Computed values

Compound	Space group	Functional	Softest zone-centre optic mode frequency (r²SCAN+U, negative when imaginary) [1/cm]	max. phonon frequency at q = 0 (r2SCAN+U, without NAC) [1/cm]	Wavenumber of the softest cell-doubling mode from r²SCAN+U (negative when imaginary) [1/cm]	Largest imaginary phonon frequency (r2SCAN+U, reported as negative, 0 if none) [1/cm]	Highest r2SCAN+U phonon frequency [1/cm]	Average phonon frequency (r2SCAN+U) [1/cm]
Mg3MnO4	Cmmm	harmonic phonons (r²SCAN+U, with PBEsol+U's Born charges)	188	584	136	0	662	362